DFT results

Formula & Space group & Method & Remark & ω$_{max}$(Γ) [cm^-1] \\
\hline
Pt$_2$ZnPb$_2$ & P$\bar{3}$m1, #164 & r2SCAN meta-GGA & without LO-TO splitting & 197 \\
TiCo$_2$PtAl$_2$ & Amm2, #38 & EAM (force field) & doubtful: it relaxed to a cell whose proportions differ from the given one's by over 8%; without LO-TO splitting & 291 \\
Sc2MnRh3 & P-3m1 & PET-OMat-S (machine-learned potential) & without LO-TO splitting & 251 \\
RbNaMnF5 & Pmmm & SevenNet-l3i5 (machine-learned potential) & without LO-TO splitting & 550 \\